Rh$_{5}$CuAl$_{6}$ (Immm) | r²SCAN | E$_{form}$: -1.00 eV/atom
SrMg$_{2}$Au (Cmcm) | BEEF-vdW (remark: doubtful: it includes the strain energy of another functional's geometry) | E$_{form}$: -0.46 eV/atom
Zn3Se2Te (P31m) | BEEF-vdW (remark: doubtful: it includes the strain energy of another functional's geometry) | E$_{form}$: -0.60 eV/atom
ScAsTe (Pnma) | LDA (remark: doubtful: it includes the strain energy of another functional's geometry) | E$_{form}$: -1.07 eV/atom
Ir$_{4}$P$_{3}$N$_{5}$ (P1) | PBEsol | E$_{form}$: -0.07 eV/atom
PbSn$_{4}$S$_{5}$ (I4) | PBEsol | E$_{form}$: -0.48 eV/atom
Mn2FePd3Ni3 (R32) | MACE-MPA-0 (machine-learned potential) (remark: not the ground state) | E$_{form}$: -0.01 eV/atom
BiInSb$_{2}$Te$_{6}$ (Pm) | SevenNet-0+D3(BJ) (machine-learned potential) | E$_{form}$: -0.22 eV/atom
Nb$_{2}$NiGe$_{2}$ (C2/m) | r²SCAN+rVV10 | E$_{form}$: -0.49 eV/atom
In$_{2}$Al$_{2}$BAs$_{2}$P$_{3}$ (Cm) | r²SCAN | E$_{form}$: -0.36 eV/atom
irarsite (IrAsS) (P213) | r²SCAN | E$_{form}$: -0.71 eV/atom
Hf3Co2Si3 (Cmcm) | PBEsol | E$_{form}$: -0.91 eV/atom
Sc4Co2Au (R-3m) | PET-OMat-S (machine-learned potential) | E$_{form}$: -0.38 eV/atom
Ni5Cu (P4/mmm) | r²SCAN | E$_{form}$: 0.02 eV/atom
Ba$_{3}$CaSr$_{4}$Cd$_{8}$ (R3m) | r²SCAN | E$_{form}$: -0.26 eV/atom
RbMnVBr$_{6}$ (P312) | GAM (remark: doubtful: it includes the strain energy of another functional's geometry) | E$_{form}$: -1.12 eV/atom